First-principles data

Formula	Space group	System	Functional	Result
LaHfCo10	Pmmm	-	DFT (r2SCAN)	average DOS within approximately ±0.4 eV of the Fermi level 0.893 states/eV per atom; near-EF spin polarization -61.99 %; largest local magnetic moment (spin contribution) 1.818 Bohr magnetons
Ge₃O₄	-	thin (010)-oriented layer, ~12 Å thick, outermost O replaced by Se	optPBE-vdW	average DOS within approximately ±0.2 eV of the Fermi level 0.075 states/eV per atom